Simulation summary

Within HSE06 ΔSCF on r²SCAN+rVV10 geometries, a surface Al atom (bonded to 3 N and F; 1.8 Å below the adsorbate-free surface's top heavy atom) beside intact adsorbed AlMe2Cl on AlN (0001) face with adsorbed fluorine (F/top-layer Al atomic ratio = 0.75) (1.00 nm⁻² coverage) (remark: its lab check passed, but had no case like this; the slab has an unscreened polarization field; the slab's own field lowers the top's lines by roughly 0.55 eV against the substrate's; its calibration, in a metal, may not carry over; at best metastable, as a reacted form is lower; a bond of the surface opens) is found to have an EB(Al 2p3/2) (adsorbate-free surface E_vac = 0, calibrated to one experimental line) of 80.97 eV. Within r²SCAN ΔSCF on r²SCAN+rVV10 geometries, a surface Al atom (bonded to 3 O, and to N of the adsorbate; 2.2 Å below the adsorbate-free surface's top heavy atom) beside the adsorbed product of the step O-H* + SiH(NMe2)3 → O-SiH(NMe2)2* + HNMe2 on chlorinated α-Al2O3(0001), with 5.1 terminal Cl and 5.1 bridging OH per nm² (0.73 nm⁻² coverage) (remark: its lab check passed, but had no case like this; its calibration, in a metal, may not carry over; the product may have lower forms) is found to have an EB(Al 2p3/2) (adsorbate-free surface E_vac = 0, calibrated to one experimental line) of 81.28 eV. Within PBEsol ΔSCF on r²SCAN+rVV10 geometries, a surface Al atom (bonded to 8 Al, and to W of the adsorbate; 0.2 Å below the adsorbate-free surface's top heavy atom) beside the adsorbed product of the step WF6 → WF5* + F* on clean (111) surface of aluminum (0.91 nm⁻² coverage) (remark: its lab check passed, but had no case like this; the product may have lower forms) is found to have a BE(Al 2p3/2) relative to the Fermi edge with single-line experimental calibration of 72.24 eV and an Al 2p3/2 chemical shift referenced to the substrate's own Al 2p3/2 line of -0.40 eV.